Calculated properties

Within DFT-r2SCAN, Au1 Ca4 N2 Sn1 (Amm2) is found to have a real dielectric function ε1(633 nm) of 6.2 and an imaginary part of the dielectric constant at a wavelength of 633 nm of 7.1.
Li2ErTmS4 (P2/m) was studied in r²SCAN shifted to the HSE06 gap, where its n(0) equals 2.32, its optical permittivity ε_opt equals 5.38, its real part of the complex refractive index at 589 nm equals 2.43, its optical anisotropy Δn in the long-wavelength limit equals 0.095, its Δn at 589 nm equals 0.117 and its Abbe number Vd equals 16.
Within DFT-r2SCAN, Au1 Ga3 Pt4 Y2 (P-4m2) is found to have a width of the hyperbolic frequency range of 0.00 eV and an average interband ε₂ between 800 and 2500 nm of 44.
Within DFT-r2SCAN, Ca6Ag2N (P21/c) (remark: metallic, and in good metals electrons carry most of the heat) is found to have a B/G ratio of 2.22, a longitudinal sound velocity vL of 4.03 km s⁻¹, a transverse speed of sound of 2.14 km s⁻¹, an average sound velocity of 2.39 km s⁻¹, a Debye temperature θD of 234 K and a minimal lattice thermal conductivity (k_min) of 0.50 W/mK.
Al1 C2 Hf4 O1 (P-6m2) was studied in DFT-r2SCAN, where its real dielectric function ε1(633 nm) equals 2.1 and its imaginary part of the dielectric constant at a wavelength of 633 nm equals 23.
Within r²SCAN+rVV10, C16H20N2O6 (P-1) is found to have a N 2p orbital occupancy per atom of 2.6 and a barycentre of the filled part of the N 2p band referenced to the valence band edge Ev of -7.00 eV.
HgGaBr (P3m1) was studied in r²SCAN+rVV10, where its imaginary part of the interband dielectric function at 0.5 eV equals 0.00, its imaginary part of the interband dielectric function at 0.75 eV equals 0.00, its imaginary part of the interband dielectric function at 1 eV equals 0.00, its imaginary part of the interband dielectric function at 1.25 eV equals 0.01, its imaginary part of the interband dielectric function at 1.5 eV equals 1.5 and its imaginary part of the interband dielectric function at 2 eV equals 4.8.
Within DFT-r2SCAN, Rb2CaThO4 (P2/m) is found to have a valence-band separation Ev1 − Ev2 of 0.40 eV.